Computed values

With r2SCAN, over all directions, we obtain for In<sub>4</sub>Bi<sub>2</sub>S<sub>9</sub> (P2<sub>1</sub>/m) a mean electron effective mass of 0.46 m_e.

With DFT-r2SCAN, we obtain for a sulfur interstitial in MoVC (P3m1) a volume that one added S atom takes up of 12.7 Å³ and a change of the cell's net moment with one S atom added of 0.00 μB.